Within r2SCAN+rVV10, the reaction [C5H7O2]* + HfCp(NMe2)3 → NMe2* + [C5H7O2]Hf(C5H5)(NMe2)2 (HfCp(NMe2)3 = (cyclopentadienyl)tris(dimethylamido)hafnium) at a full inhibitor layer of acetylacetone (enol) (bound by Hacac + NH2* → C5H7O2* + NH3; 3.4 per nm²), less one molecule per cell, on amorphous Si3N4 with 4.3 NH2 and 4.3 NH per nm² (1.16 nm² cell) (remark: not checked against measurements; from a constrained structure, not a true saddle; its edge-sharing tetrahedra may be unusually reactive; one patch of a glass that a learned potential made; the slab has a lower form) is found to have a saddle-point energy relative to the isolated reactants of 3.43 eV and an E<sub>TS</sub> − E<sub>IS</sub>, with the adsorbed state as initial state (IS) of 4.34 eV.

The reaction [C2H5O]* + Ru(chd)(CO)3 → [C2H5O]Ru(chd)(CO)2* + CO (Ru(chd)(CO)3 = tricarbonyl(1,3-cyclohexadiene)ruthenium) at a full inhibitor layer of ethanol (bound by EtOH → C2H5O* + ½ H2; 5.7 per nm²) on bare Ru(0001) surface (1.57 nm² cell) was studied in optB88-vdW//r2SCAN+rVV10 (remark: not checked against measurements; the top may be a constrained point on the way into the layer), where its saddle-point energy relative to the isolated reactants equals 2.03 eV.

Within optB88-vdW//r2SCAN+rVV10, the reaction Mo(PhEt)2 → C16H19Mo* + H* (by C-H scission; Mo(PhEt)2 = bis(ethylbenzene)molybdenum) at a full inhibitor layer of (dimethylamino)trimethylsilane (bound by SiMe3(NMe2) → SiC5H14N* + ½ H2; 2.0 per nm²), less one molecule per cell, on bare Mo(110) surface (1.54 nm² cell) (remark: not checked against measurements; a structure isn't fully relaxed) is found to have a saddle-point energy relative to the isolated reactants of -2.70 eV, a transition-state destabilization by the inhibitor (positive if raised), inhibited minus uninhibited surface at their respective best sites of 0.16 eV and an adsorbed-product state energy with respect to the isolated reactants of -3.12 eV.

Within HSE06-D3(BJ)//r2SCAN+rVV10, the reaction O-H* + MoCl5 → O-MoCl4* + HCl at a full inhibitor layer of 1,2,4-triazole (bound by triazole + OH* → C2H2N3* + H2O; 2.7 per nm²) on amorphous Al<sub>2</sub>O<sub>3</sub> film surface with an areal OH density of 7.2/nm² (1.11 nm² cell) (remark: not checked against measurements; one patch of a glass that a learned potential made; the slab has a lower form) is found to have a saddle-point energy relative to the isolated reactants of -0.51 eV, an E<sub>TS</sub> − E<sub>IS</sub>, with the adsorbed state as initial state (IS) of 1.25 eV, a transition-state destabilization by the inhibitor (positive if raised), inhibited minus uninhibited surface at their respective best sites of 0.93 eV, an adsorbed-product state energy with respect to the isolated reactants of -1.58 eV and a reaction energy from the separated reactants to the separated products of -1.24 eV.

Within optB88-vdW//r2SCAN+rVV10, the reaction C6H13S* + H2 → HexSH + H* at a full inhibitor layer of hexanethiol (bound by HexSH → C6H13S* + ½ H2; 6.1 per nm²) on bare Cu(111) surface (1.48 nm² cell) (remark: r2SCAN+rVV10 missed its lab check on layers' densities and losses; a higher saddle may lie on the way) is found to have a saddle-point energy relative to the isolated reactants of 1.22 eV and a greatest barrier out of a local minimum on the reaction path of 0.85 eV.

Within optB88-vdW//r2SCAN+rVV10, the reaction Ru(PhEt)(Et-chd) → Ru(PhEt)* + Et-chd* (Ru(PhEt)(Et-chd) = (1-ethyl-1,4-cyclohexadiene)(ethylbenzene)ruthenium) at a full inhibitor layer of butanal (bound by butanal → C4H7O* + ½ H2; 5.6 per nm²) on clean TiN(100) (1.78 nm² cell) (remark: not checked against measurements; from a constrained structure, not a true saddle; its electronic state is in doubt) is found to have a saddle-point energy relative to the isolated reactants of 4.77 eV, an E<sub>TS</sub> − E<sub>IS</sub>, with the adsorbed state as initial state (IS) of 5.62 eV and a transition-state destabilization by the inhibitor (positive if raised), inhibited minus uninhibited surface at their respective best sites of 4.79 eV.

The reaction Ru(acac)2(CO)2 → Ru(acac)2(CO)* + CO (Ru(acac)2(CO)2 = bis(acetylacetonato)dicarbonylruthenium) at a full inhibitor layer of acetic acid (bound by AcOH + OH* → C2H3O2* + H2O; 3.4 per nm²) on amorphous SiO2 with 4.1 OH per nm² (1.45 nm² cell) was studied in HSE06-D3(BJ)//r2SCAN+rVV10 (remark: not checked against measurements; an unconfirmed saddle; one patch of a glass that a learned potential made; the slab has a lower form), where its saddle-point energy relative to the isolated reactants equals 1.00 eV and its transition-state destabilization by the inhibitor (positive if raised), inhibited minus uninhibited surface at their respective best sites equals 0.47 eV.

Within r2SCAN on r2SCAN+rVV10 geometries, the reaction Si-O + HF → Si-F + H-O of one molecule with one Si-O bond in borosilicate glass with four B to 15 Si (modelled as Si30B8O72) (at one 1.61 Å bond picked as typical, with the attacked Si bonded to 4 O, and the leaving O to 2 Si at an angle of 148° to the bond) (remark: barely checked against measurements; the glass is a bond-switching model; probably about 0.2 eV too low, to judge by coupled cluster on molecules) is found to have an energy of the transition state with respect to the separated reactants (free molecule and glass) of 1.09 eV and an activation energy relative to the molecule's lowest-energy state next to the bond of 1.41 eV.